- wurtzite AlN, nitrogen–scandium defect pair (N_{i}–Sc_{Al}), charge +2, spin 1/2, about Cs symmetry, nucleus: Al with 4 N at 1.83 to 1.93 Å, 1.93 Å from the atom with the most spin, mean of 2 alike: HSE06 hybrid DFT ²⁷Al quadrupolar coupling constant 19.3 MHz, EFG asymmetry parameter η 0.20, atomic spin population (Voronoi partitioning) 0.029 electrons, s contribution to the site's PAW-sphere spin magnetisation 0.003 electrons, N_p↑ − N_p↓ in the atom's PAW sphere 0.015 electrons, integrated d spin density inside the atomic PAW sphere 0.007 electrons